Ti4NbCN4 (space group P63/mmc) | r2SCAN | K0 296 GPa
GaBO₃ (space group P2₁) | r2SCAN | K0 89 GPa